We ran DFT (r2SCAN) on AgGaSeS (Cc, monoclinic) and found that its largest squared electromechanical coupling factor for thickness-shear vibration is 4.3 %, its maximum effective transverse piezoelectric stress constant of a clamped thin film is 0.38 C/m² and its maximum thin-film energy harvesting figure of merit is 1.7 GPa.
When Li<sub>3</sub>NbO<sub>4</sub> (Pmn2<sub>1</sub>, orthorhombic) is calculated with DFT (r2SCAN), the largest squared electromechanical coupling factor for thickness-shear vibration is 31.8 %, the maximum effective transverse piezoelectric stress constant of a clamped thin film is 1.33 C/m² and the maximum thin-film energy harvesting figure of merit is 19.0 GPa.
When BaAlGeH (P3m1, trigonal) is calculated with DFT (r2SCAN), the largest squared electromechanical coupling factor for thickness-shear vibration is 0.5 %, the maximum effective transverse piezoelectric stress constant of a clamped thin film is 0.35 C/m² and the maximum thin-film energy harvesting figure of merit is 0.76 GPa.
We ran DFT (r2SCAN) on Na<sub>5</sub>Er<sub>4</sub>Si<sub>4</sub>O<sub>16</sub>F (I-4, tetragonal) and found that its largest squared electromechanical coupling factor for thickness-shear vibration is 0.6 %, its maximum effective transverse piezoelectric stress constant of a clamped thin film is 0.36 C/m² and its maximum thin-film energy harvesting figure of merit is 1.1 GPa.
We ran DFT (r2SCAN) on Lu<sub>2</sub>Ti<sub>2</sub>O<sub>7</sub> (P2<sub>1</sub>, monoclinic) and found that its largest squared electromechanical coupling factor for thickness-shear vibration is 0.8 %, its maximum effective transverse piezoelectric stress constant of a clamped thin film is 0.47 C/m² and its maximum thin-film energy harvesting figure of merit is 0.81 GPa.
When Li2MnSnS4 (Pna21) is calculated with r²SCAN and HSE06, the largest squared electromechanical coupling factor for thickness-shear vibration is 3.4 %, the maximum effective transverse piezoelectric stress constant of a clamped thin film is 0.29 C/m² and the maximum thin-film energy harvesting figure of merit is 1.2 GPa.
We ran DFT (r2SCAN) on Ca<sub>5</sub>Ga<sub>6</sub>O<sub>14</sub> (Cmc2<sub>1</sub>, orthorhombic) and found that its largest squared electromechanical coupling factor for thickness-shear vibration is 0.2 %, its maximum effective transverse piezoelectric stress constant of a clamped thin film is 0.13 C/m² and its maximum thin-film energy harvesting figure of merit is 0.2 GPa.
We ran DFT (r2SCAN) on SrAu<sub>2</sub>F<sub>8</sub> (I422, tetragonal) and found that its largest squared electromechanical coupling factor for thickness-shear vibration is 0.0 %, its maximum effective transverse piezoelectric stress constant of a clamped thin film is 0.02 C/m² and its maximum thin-film energy harvesting figure of merit is 0.01 GPa.
We ran r²SCAN+U and HSE06 on CoTi<sub>3</sub>Sn<sub>2</sub>(PO<sub>4</sub>)<sub>6</sub> (P1, triclinic) and found that its largest squared electromechanical coupling factor for thickness-shear vibration is 1.4 %, its maximum effective transverse piezoelectric stress constant of a clamped thin film is 0.25 C/m² and its maximum thin-film energy harvesting figure of merit is 0.55 GPa.
We ran r²SCAN+rVV10 and r²SCAN on wurtz-stannite Ag<sub>2</sub>CdSnS<sub>4</sub> and found that its largest squared electromechanical coupling factor for thickness-shear vibration is 7.7 %, its maximum effective transverse piezoelectric stress constant of a clamped thin film is 0.53 C/m² and its maximum thin-film energy harvesting figure of merit is 3.2 GPa.
We ran r²SCAN and PBEsol+U on CuInCr4S8 (F-43m) and found that its largest squared electromechanical coupling factor for thickness-shear vibration is 0.3 %, its maximum effective transverse piezoelectric stress constant of a clamped thin film is 0.14 C/m² and its maximum thin-film energy harvesting figure of merit is 0.2 GPa.
We ran r²SCAN and HSE06 on BaLaCuO<sub>4</sub> (I4mm, tetragonal) and found that its largest squared electromechanical coupling factor for thickness-shear vibration is 5.3 %, its maximum effective transverse piezoelectric stress constant of a clamped thin film is 1.04 C/m² and its maximum thin-film energy harvesting figure of merit is 4.2 GPa.
We ran r²SCAN+rVV10 and r²SCAN on cristobalite-like GeSe<sub>2</sub> (I-42d, tetragonal) and found that its largest squared electromechanical coupling factor for thickness-shear vibration is 0.4 %, its maximum effective transverse piezoelectric stress constant of a clamped thin film is 0.13 C/m² and its maximum thin-film energy harvesting figure of merit is 0.2 GPa.
We ran DFT (r2SCAN) on Ca3P4 (Fdd2) and found that its largest squared electromechanical coupling factor for thickness-shear vibration is 0.3 %, its maximum effective transverse piezoelectric stress constant of a clamped thin film is 0.21 C/m² and its maximum thin-film energy harvesting figure of merit is 0.35 GPa.
When MgAl<sub>10</sub>O<sub>16</sub> (R3m, rhombohedral) is calculated with DFT (r2SCAN), the largest squared electromechanical coupling factor for thickness-shear vibration is 0.6 %, the maximum effective transverse piezoelectric stress constant of a clamped thin film is 0.24 C/m² and the maximum thin-film energy harvesting figure of merit is 0.8 GPa.
We ran DFT (r2SCAN) on ScTaIr2Sb2 (Pmn21, #31) and found that its largest squared electromechanical coupling factor for thickness-shear vibration is 0.7 %, its maximum effective transverse piezoelectric stress constant of a clamped thin film is 0.37 C/m² and its maximum thin-film energy harvesting figure of merit is 0.71 GPa.